ZrHfMo2Si4 (zirconium hafnium molybdenum silicide) [Pmm2] by PET-OMat-S (machine-learned potential) -> formation energy per atom -0.4 eV/atom
ordered Mg0.5Zn0.5Se [P3m1], +1% uniaxial strain parallel to [1-100] by DFT-r2SCAN -> V/N 25 Å³ per atom
ordered K0.5Li0.5Te [P6_3/mmc], under 1.5 GPa by DFT-r2SCAN -> theoretical lowest direct bandgap 0.202 eV
Mo2SSe2Te [P3m1], P3m1-ordered, unlike-pair fraction 4% by DFT (LDA) (remark: doubtful: it includes the strain energy of another functional's geometry) -> formation energy per atom -0.7 eV/atom
ZrTaNb2N4 (zirconium tantalum niobium nitride) [P-6m2], -1.5% uniaxial strain parallel to [0001] by DFT-r2SCAN -> mean transverse strain ε_trans 0.304 %
Sn2Si2SO7 [Cm] by DFT-PBE -> V/N 13 Å³ per atom
Li2NbOsO6 [R3] by DFT-PBEsol -> mean density of states in a window of roughly ±0.2 eV centred on E_F 0.411 states/eV per atom, spin polarization near the Fermi level 45.14 %, largest single-site spin moment (m_max) 1.406 μ_B
VSnS4 (vanadium tin sulfide) [Cmmm] by DFT-PBE -> net magnetic moment μ 0.2 Bohr magnetons per atom
Au4AgIn2Sn intermetallic [Pmm2], -1.5% uniaxial strain parallel to [100] by DFT-r2SCAN -> longest Ag bond length in the first coordination shell 3.028 Å, mean transverse strain ε_trans 0.501 %
cubic perovskite BaZrO3, (001) biaxial strain, ε = -1.5% by DFT-PBE -> static relative permittivity 70 [observed: unstrained BaZrO3 (perovskite, Pm-3m): static permittivity = 43 (298 K)]
NbMo3C2N2 [Pm] by PET-MAD-S 1.6 (machine-learned potential) -> lowest zone-centre optic mode frequency (negative when imaginary) 147.4 cm⁻¹
KMgScN2 [P-4m2], +2.4% uniaxial strain along [001] by DFT-PBEsol (remark: without LO-TO splitting) -> maximum zone-center phonon frequency (no LO-TO splitting) 502 cm⁻¹